{"formula": "elementary step Ru(C6H6)* + * → Ru* + C6H6* on Ru(10-15)", "xc": "rev-vdW-DF2", "Ru-C distance in the transition state (breaking bond) [Å]": 3.14, "magnitude of the transition state's imaginary frequency (rigid slab) [cm-1]": 31, "net Bader charge on the adsorbate in the transition state [e]": -0.49, "zero-point correction to the forward barrier [eV]": -0.07}